DFT results

Task: estimate the PBEsol result for NaAlSiSe4 (I-4).
Answer: incompressibility 23 GPa

Task: estimate the r2SCAN result for Rh₂ZnAl (Fm3̄m) (-1% uniaxial strain along [001]).
Answer: mass per unit volume 9.408 g/cc, mean nearest-neighbour distance 2.576 Å, smallest first-neighbour distance of aluminum 2.576 Å, maximum distance from Al to its first-shell neighbors 2.576 Å and average lateral strain 0.313 %